Mn2N4NaP in I-42m
functional: r2SCAN meta-GGA
enthalpy of formation: -0.59 eV atom⁻¹